Calculated properties

(111) face of bare gold, ordered monolayer of the carboxylic acid C13H10O2 (R-COOH → RCOO* + ½ H2, R = biphenyl-4-yl), 4.58 molecules/nm², 2 per cell
functional: rev-vdW-DF2
remark: this kind of calculation missed its lab check; without the herringbone reconstruction
adlayer thickness from the outermost atom of the uncoated surface to that of the adsorbates, disregarding hydrogen: 11.2 angstrom

diffusion of the interstitial Cu along the Σ7 (321)[-111] symmetric tilt grain boundary in rock-salt TiN
functional: r2SCAN meta-GGA
remark: not checked against measurements; a path might leave an antisite behind; may depend on the cell's width
migration activation energy E$_a$,m parallel to [1$\bar{4}$5]: 4.16 eV
lowest activation energy for migration along the boundary minus that in the bulk: 1.21 eV
migration barrier in the easiest direction minus the bulk's, plus the segregation energy: -4.54 eV

amorphous InGaZnO$_4$ quenched at 270 K/ps, O atom (bonded to 3 In and 1 Ga; 3.69 Å from the defect) at an O vacancy with one H 4.0 Å away (charge +1; as H on metal; the missing O was bonded to 1 In and 2 Zn; the metals nearest to the vacant site are Zn at 1.8 Å, In at 2.2 Å, Zn at 2.3 Å, In at 2.8 Å and Ga at 3.1 Å)
functional: HSE06 on r2SCAN geometries
remark: such values missed their lab check; a learned potential made the glass; includes a lasting rearrangement of the glass
oxygen-17 quadrupolar coupling C_Q: 2.22 MHz

thermal ALD of Cu on Cu(111) from [CuI]3, then SiH(CH3)3, doses: 10 Pa for 2 s then 100 Pa for 10 s, with 5 s purges
functional: a mean-field microkinetic model on r2SCAN+rVV10//rev-vdW-DF2 (worse than guessing on published processes)
remark: this model missed its lab check; growth may be false or begin too cold, as the functionals may put it too far downhill; no growth of Cu
net Cu GPC at 100 °C: 0.015 atoms/nm²